Simulation summary

With r²SCAN on HSE06 geometries, we obtain for S on N's site next to Zn on Al's site in wurtzite AlN (P63mc) (charge +1, spin 1/2, about Cs symmetry) a N↑ − N↓ summed over all Al atoms of 0.00 electrons, a N↑ − N↓ summed over all N atoms of 0.91 electrons, a N↑ − N↓ summed over all S atoms of 0.04 electrons and a N↑ − N↓ summed over all Zn atoms of 0.05 electrons.